Calculated properties

RbY₄BiTe₄ in R3m, rhombohedral was studied in PBEsol, where its phonon-limited resistivity at 300 K along the best direction, with spin-orbit coupling equals 40.44 μΩ cm, its ratio of the highest to the lowest resistivity by direction, with spin-orbit coupling equals 57.36, its phonon-limited resistivity at 77 K by Ziman's formula, with spin-orbit coupling equals 11.97 μΩ cm, its rise of the phonon-limited resistivity with temperature at 300 K, with spin-orbit coupling equals 0.347 % per K, its Drude lifetime of the electrons at 300 K, with spin-orbit coupling equals 9.3 fs and its plasma energy in PBEsol, with spin-orbit coupling equals 2.96 eV. Within PBEsol, ordered Hf₀.₅Zr₀.₅Os in Fm-3m, cubic is found to have a phonon-limited resistivity at 300 K along the best direction, with spin-orbit coupling of 4.77 μΩ cm, a ratio of the highest to the lowest resistivity by direction, with spin-orbit coupling of 1.00, a phonon-limited resistivity at 77 K by Ziman's formula, with spin-orbit coupling of 0.66 μΩ cm, a rise of the phonon-limited resistivity with temperature at 300 K, with spin-orbit coupling of 0.367 % per K, a Drude lifetime of the electrons at 300 K, with spin-orbit coupling of 52.8 fs and a plasma energy in PBEsol, with spin-orbit coupling of 4.41 eV. Within PBEsol, RbAg₃Au₂ in P6/mmm, hexagonal is found to have a phonon-limited resistivity at 300 K along the best direction, with spin-orbit coupling of 5.05 μΩ cm, a ratio of the highest to the lowest resistivity by direction, with spin-orbit coupling of 2.47, a phonon-limited resistivity at 77 K by Ziman's formula, with spin-orbit coupling of 1.88 μΩ cm, a rise of the phonon-limited resistivity with temperature at 300 K, with spin-orbit coupling of 0.340 % per K, a Drude lifetime of the electrons at 300 K, with spin-orbit coupling of 20.8 fs and a plasma energy in PBEsol, with spin-orbit coupling of 5.30 eV. Within PBEsol, ScHfN2 in P4/mmm is found to have a phonon-limited resistivity at 300 K along the best direction, with spin-orbit coupling of 8.90 μΩ cm, a ratio of the highest to the lowest resistivity by direction, with spin-orbit coupling of 1.07, a phonon-limited resistivity at 77 K by Ziman's formula, with spin-orbit coupling of 0.67 μΩ cm, a rise of the phonon-limited resistivity with temperature at 300 K, with spin-orbit coupling of 0.479 % per K, a Drude lifetime of the electrons at 300 K, with spin-orbit coupling of 11.2 fs and a plasma energy in PBEsol, with spin-orbit coupling of 6.84 eV. Sc2HfTaOs4 in P4/mmm was studied in PBEsol, where its phonon-limited resistivity at 300 K along the best direction, with spin-orbit coupling equals 4.90 μΩ cm, its ratio of the highest to the lowest resistivity by direction, with spin-orbit coupling equals 1.04, its phonon-limited resistivity at 77 K by Ziman's formula, with spin-orbit coupling equals 0.76 μΩ cm, its rise of the phonon-limited resistivity with temperature at 300 K, with spin-orbit coupling equals 0.365 % per K, its Drude lifetime of the electrons at 300 K, with spin-orbit coupling equals 40.3 fs and its plasma energy in PBEsol, with spin-orbit coupling equals 4.91 eV. antifluorite Ir₂P was studied in PBEsol, where its phonon-limited resistivity at 300 K along the best direction, with spin-orbit coupling equals 6.06 μΩ cm, its ratio of the highest to the lowest resistivity by direction, with spin-orbit coupling equals 1.00, its phonon-limited resistivity at 77 K by Ziman's formula, with spin-orbit coupling equals 0.95 μΩ cm, its rise of the phonon-limited resistivity with temperature at 300 K, with spin-orbit coupling equals 0.371 % per K, its Drude lifetime of the electrons at 300 K, with spin-orbit coupling equals 15.5 fs and its plasma energy in PBEsol, with spin-orbit coupling equals 7.22 eV. TiTa₂Re₂ in I4/mmm, tetragonal was studied in PBEsol, where its phonon-limited resistivity at 300 K along the best direction, with spin-orbit coupling equals 7.62 μΩ cm, its ratio of the highest to the lowest resistivity by direction, with spin-orbit coupling equals 3.05, its phonon-limited resistivity at 77 K by Ziman's formula, with spin-orbit coupling equals 1.28 μΩ cm, its rise of the phonon-limited resistivity with temperature at 300 K, with spin-orbit coupling equals 0.373 % per K, its Drude lifetime of the electrons at 300 K, with spin-orbit coupling equals 17.5 fs and its plasma energy in PBEsol, with spin-orbit coupling equals 5.34 eV. Within PBEsol, ScRh₂In in Fm-3m, cubic is found to have a phonon-limited resistivity at 300 K along the best direction, with spin-orbit coupling of 9.13 μΩ cm, a ratio of the highest to the lowest resistivity by direction, with spin-orbit coupling of 1.00, a phonon-limited resistivity at 77 K by Ziman's formula, with spin-orbit coupling of 1.38 μΩ cm, a rise of the phonon-limited resistivity with temperature at 300 K, with spin-orbit coupling of 0.364 % per K, a Drude lifetime of the electrons at 300 K, with spin-orbit coupling of 57.4 fs and a plasma energy in PBEsol, with spin-orbit coupling of 3.06 eV.